compound; space group; system; method; remark; result
Ni8Pd6PtFe; Cmmm, No. 65; -; PBEsol; -; "DOS near E_F (about ±0.4 eV) 1.298 states/eV per atom; spin polarization near E_F -49.13 %; modulus of rigidity (Hill average) 89.13 GPa; E_VRH 235.1 GPa; Γ-point frequency of the computational cell's topmost phonon branch 279.4 cm^-1; maximum spin magnetic moment on a single atom 3.073 Bohr magnetons"
La4CaSe5; I4/m, No. 87; -; N12; -; DOS near E_F (about ±0.4 eV) 0.833 states/eV per atom
MoSi7C8; I-4m2, No. 119; -; r²SCAN+D3(BJ)-ATM; -; "DOS near E_F (about ±0.4 eV) 0.074 states/eV per atom; spin polarization near E_F 52.29 %; maximum spin magnetic moment on a single atom 1.095 Bohr magnetons"
Rh9TaSc2; P4/mmm, No. 123; neutral vacant Sc site, supercell size: 48 atoms; PBEsol; -; DOS near E_F (about ±0.4 eV) 0.928 states/eV per atom
Pt2W; Immm, No. 71; -; AM05; -; DOS near E_F (about ±0.4 eV) 0.522 states/eV per atom
Sr18Al17SnSi36; R3m; -; HSE06; -; DOS near E_F (about ±0.4 eV) 0.136 states/eV per atom
Sc3Y5; P4mm, No. 99; -; HSE12s; -; DOS near E_F (about ±0.4 eV) 1.544 states/eV per atom
Ca4Sr4Ba; I4/mmm, No. 139; -; r²SCAN+SOC; -; DOS near E_F (about ±0.4 eV) 1.201 states/eV per atom
GaCoFeTi; F-43m, No. 216; -; MS-PBEl; -; DOS near E_F (about ±0.4 eV) 0.210 states/eV per atom
Cr4TaSc; F-43m, No. 216; -; vdW-DF2; -; DOS near E_F (about ±0.4 eV) 0.718 states/eV per atom
Mo2WNb3; Cmmm, No. 65; -; r2SCAN; -; DOS near E_F (about ±0.4 eV) 0.684 states/eV per atom
CoPtNi2Al4; I4/mmm; -; SCAN+rVV10; -; "DOS near E_F (about ±0.4 eV) 0.324 states/eV per atom; spin polarization near E_F -1.26 %; maximum spin magnetic moment on a single atom 1.387 Bohr magnetons"
Cu2AgO4; C2/c, No. 15; F substituting for O, 1 out of 16; HISS; -; DOS near E_F (about ±0.4 eV) 0.174 states/eV per atom
Cu2Ag; C2/m, No. 12; neutral Cu-on-Ag antisite defect (12-fold site), supercell size: 36 atoms; HSE12s; -; DOS near E_F (about ±0.4 eV) 0.240 states/eV per atom
Zn8NbTi3; P3m1, No. 156; Ni substituting for Zn (site 1 of 4), 1 out of 24; r2SCAN; -; "DOS near E_F (about ±0.4 eV) 0.563 states/eV per atom; spin polarization near E_F -17.22 %; net spin magnetic moment per cell 13.77 Bohr magnetons; maximum spin magnetic moment on a single atom 1.192 Bohr magnetons"
PdCu6Zn; P-6m2; -; PBEsol; -; DOS near E_F (about ±0.4 eV) 0.332 states/eV per atom
NiFeHf6; Fmmm, No. 69; -; SOGGA; -; DOS near E_F (about ±0.4 eV) 1.020 states/eV per atom
PtMgP; Pmc21, No. 26; C substituting for P (site 1 of 2), 1 out of 8; PBEsol; -; DOS near E_F (about ±0.4 eV) 0.236 states/eV per atom
LaYAsSb; R3m; neutral Sb vacancy, 28-atom cell; PBEsol; -; DOS near E_F (about ±0.4 eV) 0.324 states/eV per atom
TiZrLaBaN5; I4/mmm, No. 139; -; TASK; -; DOS near E_F (about ±0.4 eV) 0.511 states/eV per atom
BaBi3; Pm-3m; -; OFR2; doubtful; DOS near E_F (about ±0.4 eV) 0.582 states/eV per atom
Sn2InAg; P4/mmm, No. 123; -; r²SCAN+SOC; -; DOS near E_F (about ±0.4 eV) 0.391 states/eV per atom
A15 PtV3; Pm-3n, No. 223; Ga substituting for Pt, 1 out of 8; r2SCAN; -; DOS near E_F (about ±0.4 eV) 1.052 states/eV per atom
Al7Ni2Ru5; P4/mmm, No. 123; Co substituting for Ru (next to 8 Al, 2 Ni and 4 Ru), 20% Co doping; BEEF-vdW; -; "DOS near E_F (about ±0.4 eV) 0.602 states/eV per atom; spin polarization near E_F 2.41 %; net spin magnetic moment per cell 0.359 Bohr magnetons; maximum spin magnetic moment on a single atom 0.471 Bohr magnetons"